| Crystal | Space group | Case | Theory | Remark | Result |
|---|---|---|---|---|---|
| zinc-blende GeSi | F-43m | K on Ge's site | DD-RSH-CAM | not converged with the cell's size | full width at half maximum of the emission band at 300 K for hole capture at charge -1 0.20 eV |
| CaF2 | Fm-3m | Se on F's site | DD-RSH-CAM | this method missed its lab check on levels | full width at half maximum of the emission band at 300 K for hole capture at charge -1 0.71 eV |
| GaAlSb$_{2}$ | No. 115 | substitutional tungsten impurity at the aluminum site, an ordered alloy | DD-RSH-CAM | - | full width at half maximum of the emission band at 300 K for hole capture at charge 0 0.23 eV |
| Al$_{7}$BN$_{8}$ | No. 8 | substitutional cerium impurity at the boron site, an ordered alloy | HSE06 hybrid DFT | not checked against measurements | emission FWHM at 300 K for electron capture in charge state +1 0.65 eV |
| monoclinic As$_{2}$Se$_{3}$ | - | substitutional platinum impurity at the arsenic site, on the 4e site with 3 Se neighbours at a mean 2.42 Å | DD-RSH-CAM | - | full width at half maximum of the emission band at 300 K for hole capture at charge -1 0.39 eV |
| Mg$_{3}$CdTe$_{4}$ | No. 215 | substitutional antimony impurity at the cadmium site, an ordered alloy | HSE06 hybrid DFT | - | full width at half maximum of the emission band at 300 K for hole capture at charge 0 0.50 eV |
| In$_{3}$AlAs$_{4}$ | No. 215 | substitutional niobium impurity at the indium site, an ordered alloy | DD-RSH-CAM | - | emission FWHM at 300 K for electron capture in charge state +1 0.20 eV |
| YAl$_{3}$N$_{4}$ | No. 8 | substitutional strontium impurity at the aluminum site, an ordered alloy, on the 2a site with 4 N neighbours at a mean 1.96 Å | HSE06 hybrid DFT | a lower state may be missing; not checked against measurements | emission FWHM at 300 K for electron capture in charge state 0 0.50 eV |
| Zn4SeS3 | P-43m | Pd on Zn's site, an ordered alloy | DD-RSH-CAM | - | full width at half maximum of the emission band at 300 K for hole capture at charge -1 0.32 eV |
| zinc-blende ZnSe | - | manganese in an interstitial position | DD-RSH-CAM | a lower state may be missing; this method missed its lab check on levels | full width at half maximum of the emission band at 300 K for hole capture at charge +1 0.55 eV |
| InAl$_{3}$P$_{4}$ | No. 215 | substitutional strontium impurity at the aluminum site, an ordered alloy | HSE06 hybrid DFT | not checked against measurements | emission FWHM at 300 K for electron capture in charge state 0 0.29 eV |
| InAl$_{7}$N$_{8}$ | No. 8 | substitutional rhenium impurity at the aluminum site, an ordered alloy, on the 4b site with 4 N neighbours at a mean 1.90 Å | DD-RSH-CAM | - | full width at half maximum of the emission band at 300 K for hole capture at charge +1 0.58 eV |
| rhombohedral YOF | R-3m | Ir on Y's site | DD-RSH-CAM | - | emission FWHM at 300 K for electron capture in charge state 0 0.79 eV |
| 1T-HfS2 | P-3m1 | Ag on Hf's site | HSE06 hybrid DFT | a lower state may be missing | emission FWHM at 300 K for electron capture in charge state -1 0.40 eV |
| Dy$_{2}$O$_{3}$ | No. 206 | iron in an interstitial position | HSE06 hybrid DFT | a lower state may be missing; this method missed its lab check on levels | full width at half maximum of the emission band at 300 K for hole capture at charge +1 0.64 eV |
| MgZn$_{7}$Se$_{8}$ | No. 216 | platinum in an interstitial position, an ordered alloy | HSE06 hybrid DFT | a lower state may be missing; this method missed its lab check on levels | emission FWHM at 300 K for electron capture in charge state +1 0.28 eV |
| MgZn3Se4 | P-43m | Sb on Mg's site, an ordered alloy | HSE06 hybrid DFT | - | emission FWHM at 300 K for electron capture in charge state +2 0.33 eV |
| ferroelectric LiTaO3 | R3c | Ag on Ta's site | DD-RSH-CAM | - | emission FWHM at 300 K for electron capture in charge state -2 0.78 eV |
| wurtzite CdS | No. 186 | substitutional bismuth impurity at the sulfur site | DD-RSH-CAM | this method missed its lab check on levels | full width at half maximum of the emission band at 300 K for hole capture at charge -1 0.35 eV |
| tetragonal PbTiO$_{3}$ | No. 99 | palladium in an interstitial position | HSE06 hybrid DFT | a lower state may be missing; a charge may not be stable; this method missed its lab check on levels | full width at half maximum of the emission band at 300 K for hole capture at charge +1 0.69 eV |
| MgZnO2 | Pmc21 | Co on Zn's site, an ordered alloy | DD-RSH-CAM | this method missed its lab check on levels | emission FWHM at 300 K for electron capture in charge state +1 0.78 eV |
| Al$_{8}$SbAs$_{7}$ | No. 216 | tungsten in an interstitial position, an ordered alloy | HSE06 hybrid DFT | a lower state may be missing; this method missed its lab check on levels | full width at half maximum of the emission band at 300 K for hole capture at charge 0 0.22 eV |
| luzonite Ga3AlAs4 | P-43m | Cr on Ga's site, an ordered alloy | HSE06 hybrid DFT | this method missed its lab check on levels | emission FWHM at 300 K for electron capture in charge state 0 0.22 eV |
| rhombohedral BaTiO3 | R3m | Ru on Ba's site | HSE06 hybrid DFT | - | emission FWHM at 300 K for electron capture in charge state +2 0.67 eV |